Relaxed structures from a DFT study of a free-standing (100) film of 6 cation layers cut from antipolar orthorhombic (Pbca) HfO2; indexed on a 10.0 × 5.2 × 5.0 Å cell, with 1 NH3 taken up on each face per 26 Å² cell

They can include metastable forms, forms that only their symmetry keeps from distorting, and reference structures, such as a clean host or a free molecule. Many lattices were held, and may come from another functional. Learned potentials proposed many of the starting structures, and made any amorphous part.

A film (6 H, 12 Hf, 2 N and 24 O atoms), relaxed in r2SCAN+rVV10:
44
Lattice="5.0416 0 0 0 5.2154 0 0 0 31.7" pbc="T T F"
H 1.3 0.432 6.98
H 2.803 0.394 7.645
N 1.85 0.744 7.772
H 1.846 1.776 7.855
O 4.533 4.349 8.747
O 2.04 3.307 8.788
Hf 1.189 4.88 9.686
Hf 3.7 2.916 9.855
O 2.485 1.193 10.624
O 5.009 1.388 10.566
O 2.511 3.941 11.186
O 5.036 3.89 11.205
Hf 3.78 0.219 12.033
Hf 1.252 2.38 12.025
O 0.616 0.661 12.972
O 3.151 1.969 12.961
O 0.646 3.251 13.788
O 3.159 4.582 13.788
Hf 3.79 2.806 14.719
Hf 1.267 5.025 14.72
O 5.011 1.249 15.635
O 2.49 1.373 15.628
O 2.512 3.855 16.106
O 5.032 3.976 16.1
Hf 3.735 0.199 17.015
Hf 1.213 2.418 17.017
O 1.839 0.645 17.945
O 4.367 1.968 17.96
O 1.869 3.258 18.777
O 4.389 4.564 18.75
Hf 3.751 2.837 19.714
Hf 1.233 4.995 19.71
O 2.539 1.28 20.542
O 0.01 1.303 20.554
O 4.997 3.916 21.116
O 2.474 3.915 21.189
Hf 1.208 2.303 21.888
Hf 3.727 0.329 22.071
O 2.089 0.925 23.032
O 4.635 1.86 22.988
H 4.308 3.356 23.868
N 4.272 4.387 23.982
H 0.153 4.743 24.236
H 3.632 4.659 24.72
